DFT results

| Compound | System | Functional | Remark | Molecular adsorption energy (negative if bound) [eV] |
|---|---|---|---|---|
| bare Cu(111) | H2O adsorbed on a full inhibitor layer of methanethiol (bound by MeSH → CH3S* + ½ H2; 6.1 per nm²), 1.48 nm² cell | optB88-vdW//r2SCAN+rVV10 | r2SCAN+rVV10 missed its lab check on layers' densities and losses | -0.28 |
| non-crystalline SiO₂ with 4.1 surface OH groups per square nanometer | bis(ethylcyclopentadienyl)ruthenium adsorbed on a full inhibitor layer of hexamethyldisilazane (bound by SiMe3(NHSiMe3) + H* → SiC3H9* + SiC3H11N; 2.8 per nm²), cell footprint 1.45 nm² | ωB97M-V//r2SCAN+rVV10 | not checked against measurements; one patch of a glass that a learned potential made; the slab has a lower form | -0.75 |
| clean (100)-oriented TiN surface | tricarbonyl(2,3-dimethylbutadiene)ruthenium adsorbed on a full inhibitor layer of butylphosphonic acid (bound by BuPO3H2 → PC4H10O3* + ½ H2; 5.6 per nm²), less one molecule per cell,, cell footprint 1.78 nm² | r2SCAN+rVV10 | not checked against measurements; its electronic state is in doubt | -0.59 |
| β-Si₃N₄(0001) with mixed OH/NH termination (6.0 and 6.0 groups per nm², respectively) | ethanol adsorbed, cell footprint 1.50 nm² | optB88-vdW//r2SCAN+rVV10 | not checked against measurements; the slab has a lower form | -0.83 |
| non-crystalline HfO₂ with 6.7 surface OH groups per square nanometer | bis(ethylcyclopentadienyl)ruthenium adsorbed on a full inhibitor layer of trimethoxy(propyl)silane (bound by Si(nPr)(OMe)3 + H* → SiC5H13O2* + CH4O; 2.5 per nm²), cell footprint 1.19 nm² | r2SCAN+rVV10 | not checked against measurements; one patch of a glass that a learned potential made | -0.75 |
| bare W(110) | tetrakis(dimethylamido)hafnium adsorbed, 1.13 nm² cell | optB88-vdW//r2SCAN+rVV10 | not checked against measurements | -3.36 |
| non-crystalline Ta₂O₅ with 4.7 surface OH groups per square nanometer | HfCl4 adsorbed on a full inhibitor layer of trimethoxy(propyl)silane (bound by Si(nPr)(OMe)3 + H* → SiC5H13O2* + CH4O; 1.6 per nm²), cell footprint 1.27 nm² | rev-vdW-DF2//r2SCAN+rVV10 | not checked against measurements; one patch of a glass that a learned potential made; the slab has a lower form | -1.26 |
| bare (110) face of molybdenum | tricarbonyl(cycloheptatriene)molybdenum adsorbed on a full inhibitor layer of ethanol (bound by EtOH → C2H5O* + ½ H2; 5.9 per nm²), less one molecule per cell,, cell footprint 1.54 nm² | r2SCAN+rVV10 | not checked against measurements; it binds more strongly between the inhibitors; the reference layer relaxed to a lower form | -0.61 |
| non-crystalline Al₂O₃ with 7.2 surface OH groups per square nanometer | MoO2Cl2 adsorbed on a full inhibitor layer of ethanol (bound by EtOH + OH* → C2H5O* + H2O; 5.4 per nm²), less one molecule per cell,, cell footprint 1.11 nm² | rev-vdW-DF2//r2SCAN+rVV10 | not checked against measurements; one patch of a glass that a learned potential made; the slab has a lower form | -0.82 |
| Cu₂O(100) model of the Cu native oxide, with 5.6 bridging OH sites per nm² | (1,3-cyclohexadiene)(p-cymene)ruthenium adsorbed, cell footprint 1.43 nm² | optB88-vdW//r2SCAN+rVV10 | not checked against measurements; crowded by its periodic images | -1.34 |
| clean (001) surface of C54-type TiSi₂ | bis(cyclopentadienyl)dihydridomolybdenum adsorbed, cell footprint 1.57 nm² | RPBE//r2SCAN+rVV10 | not checked against measurements; the adsorbed molecule has a nearly broken bond; the slab has a lower form | -0.44 |
| bare (0001) face of ruthenium | TiCl4 adsorbed on a full inhibitor layer of aniline (bound by aniline → C6H6N* + ½ H2; 1.9 per nm²), less one molecule per cell,, cell footprint 1.57 nm² | optB88-vdW//r2SCAN+rVV10 | not checked against measurements | -2.93 |